tetragonal BiFeO3, ε_[100] = -1.5%, uniaxial by HSE06 => computed band gap 3.00 eV
Nb2Cr3Ru (R-3m) by r2SCAN => computed band gap 0.00 eV
Zr2TiSe3Te3 (P3m1), at 1.5 GPa by r2SCAN+D3(BJ) => computed band gap 0.00 eV
La3MnAlS7 (P63), spins ferromagnetic by HSE06 => computed band gap 2.68 eV
Na2ScInCl6 (R3), uniaxial ε_[1-100] = +2.25%, ε_⊥ = 0 by PBEsol => computed band gap 2.61 eV
Pb2CdSnTe4 (Cmmm) by LDA => computed band gap 0.00 eV
ordered In0.6Al0.4P0.6As0.4 (R3m), 2 GPa by HSE06 => computed band gap 1.62 eV
Ti4CuAl (P4/mmm), +1.5% biaxial strain in (110), no Poisson relaxation by PBEsol => computed band gap 0.00 eV
In3Ga3AsN5 (Pm) by HSEsol => computed band gap 1.10 eV
B7As3Sb4 (R3), -1.2% biaxial strain in the (0001) plane by HSEsol => computed band gap 1.38 eV
BaCoC2O6 (R-3m), antiferromagnetic order between adjacent (10-11) planes by r2SCAN+rVV10 (remark: doubtful: the cells may be in different spin or electronic states, so their differences needn't come from the stated change) => computed band gap 1.62 eV
Sb8Se5STe6 (Cm), +3% uniaxial strain along [100] by rev-vdW-DF2 => computed band gap 0.33 eV